First-principles data

W(C₂H₅)F* → WF* + C₂H₅* on W(110)
functional: rev-vdW-DF2
stretched W-C bond length in the TS geometry (bond breaking): 2.67 Å
transition-state imaginary-mode wavenumber with immobile slab atoms, sign dropped: 159 1/cm
q_ads(TS), net Bader charge: -0.43 e
ΔE_ZPE‡ for the forward reaction: -0.02 eV